First-principles data

## O at a subsurface interstitial site of Si-terminated ZrSi2(021), axes c < a < b, the most weakly bound atom of an adsorbed layer of 9.8 O atoms/nm² (6 per cell), with the others left on the surface, most stable site 2.58 to 5.16 Å deep
r2SCAN+rVV10 on rescaled rev-vdW-DF2 geometries results
remark: the same calculation in rev-vdW-DF2 missed its lab check on pure metals
energy relative to O on the surface: 2.07 eV

## interstitial oxygen impurity just beneath the (111) face of platinum, 5 O* per cell, areal density 10.6 nm⁻², weakest-binding one moved to its minimum-energy site 2.15–4.3 Å under the surface, other O* staying adsorbed
rev-vdW-DF2 results
remark: this method missed its lab check on pure metals; the layer reconstructs the surface, and other reconstructions may be lower; a whole plane shifted sideways, so it may depend on the slab's size; metastable, as a structure with a displaced host atom lies lower
energy relative to O on the surface: 1.56 eV

## subsurface interstitial O under the Si-terminated C49-TiSi2(021) surface, axes a < c < b, the most weakly bound atom of an adsorbed layer of 4.9 O atoms/nm² (4 per cell), with the others left on the surface, most stable site up to 2.37 Å deep
r2SCAN+rVV10 on rescaled rev-vdW-DF2 geometries results
remark: the same calculation in rev-vdW-DF2 missed its lab check on pure metals; the real surface would probably be partly covered by its own adatoms
energy relative to O on the surface: 2.06 eV